Computed values

1. Ag1 Cl2 S4 Sc3 (#12): r²SCAN volume 22.2 Å³ per atom
2. Cu1 Se4 Tl2 V1 (#5): an optimally tuned hybrid (PBE-based) tuned share of exact exchange at short range 20.9 %, spread of the Wannier function that it's tuned on 4.48 Å²
3. La3Cu4Sn4 (Immm): r²SCAN density 7.55 g/cm³, energy above competing phases 6 meV/atom, cohesive energy 4.24 eV/atom, states at Fermi level 0.25 per eV per atom
4. Cs1 P1 Zn1 (#194): r²SCAN theoretical band gap 0.70 eV
5. Cd1 Hg1 O7 Ta2 (#74), (101) surface plane: r²SCAN surface energy 1.08 J/m²
6. Al2 Bi1 F3 O3 (#185): HSE theoretical least direct gap 6.38 eV
7. Be3 Se2 Te1 (#44), Be-site Li ($\mathrm{Li_{Be}}$): the study of a defect (r²SCAN+rVV10, against HSE06's band edges, with one trapped carrier's self-interaction removed) defect's formation energy in mid-gap, under the growth that favours it 0.17 eV
8. Ca2 Nb1 O6 Tl1 (#14): GGA-PBEsol net magnetic moment 0.00 μB per atom